mBEEF run on pyrochlore Ge2In2O7, Sr substitutional on In (SrIn), substitution level 1/8 finished: total magnetization of the cell = 0.999 Bohr magnetons, largest on-site spin moment = 0.070 Bohr magnetons
r2SCAN meta-GGA run on (010)-oriented As3In5PSb surface (Imm2), 8.7 Å slab finished: surface energy per unit area = 0.54 J/m^2
HSE06 hybrid DFT run on D022 Al3Ti, Mn substitutional on Al (MnAl) (site 1 of 2), substitution level 1/27 finished: electronic DOS in a window of about ±0.4 eV centered on the Fermi energy = 0.368 states/eV per atom, spin polarization near the Fermi level = 7.28 %, total magnetization of the cell = 2.549 Bohr magnetons, largest on-site spin moment = 4.182 Bohr magnetons
r2SCAN+D3(BJ)+SOC run on KPtF6 (potassium platinum fluoride) (R-3m) finished: calculated energy gap = 0.00 eV